Formula & Space group & Case & Theory & Result \\
\hline
calcite-type AlBO3 & - & - & G0W0 with the Bethe-Salpeter equation (from r2SCAN) & G0W0-BSE energy of the first direct exciton 8.24 eV; theoretical binding energy of the exciton associated with the optical gap 1.33 eV \\
Rb-Au-Pb compound RbAuPb3 & I4mm & - & r2SCAN+rVV10 & magnetic moment 0.00 Bohr magnetons per atom \\
HfTa2Se6 (hafnium tantalum selenide) & C2/m & - & rev-vdW-DF2 & theoretical band gap Eg 0.00 eV \\
Sn5SbTe4 & I4/m & - & r2SCAN+rVV10 & shear modulus 25 GPa; tensile modulus 64 GPa \\
Sc2Pt3Si5 & Ibam & - & r²SCAN & shear modulus 50 GPa; tensile modulus 137 GPa \\
RbW31 & Fm-3m & no spin & r²SCAN & formation energy per atom 0.31 eV atom⁻¹ \\
DyAuGe (dysprosium gold germanide) & P63mc & - & r²SCAN & formation energy per atom -0.93 eV atom⁻¹ \\
Sr3Co2O6 (strontium cobalt oxide) & R-3c & - & r2SCAN+rVV10 & shear modulus 58 GPa; tensile modulus 151 GPa \\
Ba4Ag3In & Pm & - & r²SCAN & shear modulus 10 GPa; tensile modulus 27 GPa \\
Ga2Al2TiO8 & C2/m & - & r²SCAN & magnetic moment 0.00 Bohr magnetons per atom \\
AlZnGeAs3 & Cm & - & HSE06 & theoretical band gap Eg 0.76 eV \\
Li2CaPt3 & P6/mmm & (11-21) surface & r²SCAN & specific surface energy 1.15 J m⁻² \\